* CsH3P2O6 (space group P-1, #2): r²SCAN mean Bader basin volume (Cs) 37.6 Å³, mean Bader basin volume (H) 1.2 Å³, mean Bader basin volume (P) 5.7 Å³, mean Bader basin volume (O) 18.9 Å³
* Ti7ZrBa8O24 (space group I4mm, #107): HSE06 calculated band gap with spin-orbit coupling 3.34 eV